Calculated properties

We ran r²SCAN on Ni₃Au₂Sn₂ (No. 166) and found that its electrons per atom (filled shells, Sn 5p) is 3.0 and its band centre from the Fermi level (filled shells, Sn 5p) is -4.21 eV.
We ran r²SCAN+rVV10 on C₇H₁₃BF₃N (No. 11) and found that its electrons per atom (filled shells, N 2p) is 3.3, its band centre from the valence band top (filled shells, N 2p) is -4.57 eV, its electrons per atom (filled shells, F 2p) is 5.6 and its band centre from the valence band top (filled shells, F 2p) is -3.12 eV.
When CsK(SH)2 (Pm) is calculated with r²SCAN+rVV10, the electrons per atom (filled shells, Cs 5p) is 6.0, the band centre from the valence band top (filled shells, Cs 5p) is -7.21 eV, the electrons per atom (filled shells, K 3p) is 6.0, the band centre from the valence band top (filled shells, K 3p) is -13.02 eV, the electrons per atom (filled shells, H 1s) is 0.7 and the band centre from the valence band top (filled shells, H 1s) is -6.30 eV.
We ran r²SCAN on Ca₂Pt₄Zn₅ (No. 69) and found that its electrons per atom (filled shells, Pt 5d) is 9.4, its band centre from the Fermi level (filled shells, Pt 5d) is -3.07 eV, its electrons per atom (filled shells, Zn 3d) is 10 and its band centre from the Fermi level (filled shells, Zn 3d) is -7.40 eV.
When zinc-blende CdTe (F-43m) is calculated with r²SCAN+rVV10, the electrons per atom (filled shells, Cd 4d) is 10, the band centre from the valence band top (filled shells, Cd 4d) is -8.31 eV, the electrons per atom (filled shells, Te 5s) is 1.9, the band centre from the valence band top (filled shells, Te 5s) is -10.76 eV, the electrons per atom (filled shells, Te 5p) is 5.1 and the band centre from the valence band top (filled shells, Te 5p) is -1.99 eV.
When Sc₂Pt₁₂Ge₇ (No. 174) is calculated with r²SCAN, the electrons per atom (filled shells, Sc 3d) is 1.7, the band centre from the Fermi level (filled shells, Sc 3d) is -2.52 eV, the electrons per atom (filled shells, Pt 5d) is 9.0, the band centre from the Fermi level (filled shells, Pt 5d) is -3.92 eV, the electrons per atom (filled shells, Ge 4s) is 1.4 and the band centre from the Fermi level (filled shells, Ge 4s) is -10.06 eV.
We ran r²SCAN on Sc₅Ir₄Ag (No. 123) and found that its electrons per atom (filled shells, Sc 3d) is 1.9, its band centre from the Fermi level (filled shells, Sc 3d) is -2.81 eV, its electrons per atom (filled shells, Ir 5d) is 8.1, its band centre from the Fermi level (filled shells, Ir 5d) is -3.11 eV, its electrons per atom (filled shells, Ag 4d) is 9.8 and its band centre from the Fermi level (filled shells, Ag 4d) is -5.37 eV.
We ran r²SCAN on NbRh₆Sn (No. 123) and found that its electrons per atom (filled shells, Sn 5p) is 2.5 and its band centre from the Fermi level (filled shells, Sn 5p) is -4.38 eV.
We ran r²SCAN on In₁₂Ga₂Sn₅ (No. 12) and found that its electrons per atom (filled shells, In 5s) is 1.3, its band centre from the Fermi level (filled shells, In 5s) is -4.62 eV, its electrons per atom (filled shells, In 5p) is 1.7, its band centre from the Fermi level (filled shells, In 5p) is -3.67 eV, its electrons per atom (filled shells, Ga 4s) is 1.2 and its band centre from the Fermi level (filled shells, Ga 4s) is -6.02 eV.
When Ba₆Ir₂Ag (No. 162) is calculated with r²SCAN, the electrons per atom (filled shells, Ba 5p) is 6.0, the band centre from the Fermi level (filled shells, Ba 5p) is -13.93 eV, the electrons per atom (filled shells, Ir 5d) is 8.9, the band centre from the Fermi level (filled shells, Ir 5d) is -1.71 eV, the electrons per atom (filled shells, Ag 4d) is 9.9 and the band centre from the Fermi level (filled shells, Ag 4d) is -4.77 eV.
We ran r²SCAN+rVV10 on La₂GaSe (No. 63) and found that its electrons per atom (filled shells, Ga 4p) is 2.2, its band centre from the Fermi level (filled shells, Ga 4p) is -1.40 eV, its electrons per atom (filled shells, Se 4p) is 4.5 and its band centre from the Fermi level (filled shells, Se 4p) is -4.26 eV.
When LaIBr2 (Cmcm) is calculated with r²SCAN+rVV10, the electrons per atom (filled shells, La 5d) is 1.7, the electrons per atom (filled shells, La 4f) is 0.2, the band centre from the valence band top (filled shells, La 4f) is -1.63 eV, the electrons per atom (filled shells, I 5p) is 5.3, the band centre from the valence band top (filled shells, I 5p) is -1.25 eV and the electrons per atom (filled shells, Br 4p) is 5.3.
We ran r²SCAN+rVV10 on C₁₂H₁₁BrO₂ (No. 4) and found that its electrons per atom (filled shells, C 2p) is 2.8, its band centre from the valence band top (filled shells, C 2p) is -4.85 eV, its electrons per atom (filled shells, H 1s) is 0.7, its band centre from the valence band top (filled shells, H 1s) is -5.35 eV, its electrons per atom (filled shells, O 2p) is 4.5 and its band centre from the valence band top (filled shells, O 2p) is -3.79 eV.
When VMn₄Ru (No. 5) is calculated with r²SCAN, the electrons per atom (filled shells, V 3d) is 3.9, the band centre from the Fermi level (filled shells, V 3d) is -1.63 eV, the electrons per atom (filled shells, Mn 3d) is 5.7, the band centre from the Fermi level (filled shells, Mn 3d) is -3.13 eV, the electrons per atom (filled shells, Ru 4d) is 7.5 and the band centre from the Fermi level (filled shells, Ru 4d) is -2.34 eV.
We ran r²SCAN on LuRuGe (No. 62) and found that its electrons per atom (filled shells, Lu 5d) is 2.1, its band centre from the Fermi level (filled shells, Lu 5d) is -2.60 eV, its electrons per atom (filled shells, Lu 4f) is 14, its band centre from the Fermi level (filled shells, Lu 4f) is -4.53 eV, its electrons per atom (filled shells, Ru 4d) is 7.5 and its band centre from the Fermi level (filled shells, Ru 4d) is -2.08 eV.
When HfV5Mo6 (Immm) is calculated with r²SCAN, the electrons per atom (filled shells, Hf 5d) is 3.2, the band centre from the Fermi level (filled shells, Hf 5d) is -2.03 eV, the electrons per atom (filled shells, V 3d) is 3.8, the band centre from the Fermi level (filled shells, V 3d) is -1.54 eV, the electrons per atom (filled shells, Mo 4d) is 5.4 and the band centre from the Fermi level (filled shells, Mo 4d) is -2.03 eV.
When La₄RuAu₃ (No. 6) is calculated with r²SCAN, the electrons per atom (filled shells, La 5d) is 2.2, the band centre from the Fermi level (filled shells, La 5d) is -2.18 eV, the electrons per atom (filled shells, La 4f) is 0.2, the band centre from the Fermi level (filled shells, La 4f) is -2.08 eV, the electrons per atom (filled shells, Ru 4d) is 7.4 and the band centre from the Fermi level (filled shells, Ru 4d) is -1.89 eV.
When Hf₅Ru₆Al (No. 71) is calculated with r²SCAN, the electrons per atom (filled shells, Hf 5d) is 2.8, the band centre from the Fermi level (filled shells, Hf 5d) is -2.77 eV, the electrons per atom (filled shells, Ru 4d) is 7.4, the band centre from the Fermi level (filled shells, Ru 4d) is -2.44 eV, the electrons per atom (filled shells, Al 3p) is 2.1 and the band centre from the Fermi level (filled shells, Al 3p) is -3.30 eV.
When Zr₅AlSb₂ (No. 140) is calculated with r²SCAN, the electrons per atom (filled shells, Sb 5p) is 3.6 and the band centre from the Fermi level (filled shells, Sb 5p) is -3.63 eV.
We ran r²SCAN+rVV10 on C₈H₁₄N₄OS (No. 2) and found that its electrons per atom (filled shells, N 2p) is 3.3, its band centre from the valence band top (filled shells, N 2p) is -4.45 eV, its electrons per atom (filled shells, S 3p) is 3.8 and its band centre from the valence band top (filled shells, S 3p) is -2.68 eV.
When CsK2TeCl (Cmcm) is calculated with r²SCAN+rVV10, the electrons per atom (filled shells, Cs 5p) is 6.0, the band centre from the valence band top (filled shells, Cs 5p) is -8.82 eV, the electrons per atom (filled shells, K 3p) is 6.0, the band centre from the valence band top (filled shells, K 3p) is -13.73 eV, the electrons per atom (filled shells, Te 5s) is 1.8 and the band centre from the valence band top (filled shells, Te 5s) is -8.98 eV.
We ran r²SCAN on LaEuGa₃O₇ (No. 35) and found that its electrons per atom (filled shells, Eu 4f) is 6.8, its band centre from the Fermi level (filled shells, Eu 4f) is -0.15 eV, its electrons per atom (filled shells, Ga 4s) is 0.5, its band centre from the Fermi level (filled shells, Ga 4s) is -9.16 eV, its electrons per atom (filled shells, Ga 4p) is 0.8 and its band centre from the Fermi level (filled shells, Ga 4p) is -7.03 eV.
We ran r²SCAN on YCoNiB₂ (No. 119) and found that its electrons per atom (filled shells, B 2p) is 2.6 and its band centre from the Fermi level (filled shells, B 2p) is -3.73 eV.
When Ba₂PdSn₆ (No. 164) is calculated with r²SCAN, the electrons per atom (filled shells, Ba 5p) is 6.0, the band centre from the Fermi level (filled shells, Ba 5p) is -14.14 eV, the electrons per atom (filled shells, Pd 4d) is 9.4, the band centre from the Fermi level (filled shells, Pd 4d) is -3.37 eV, the electrons per atom (filled shells, Sn 5s) is 1.6 and the band centre from the Fermi level (filled shells, Sn 5s) is -7.03 eV.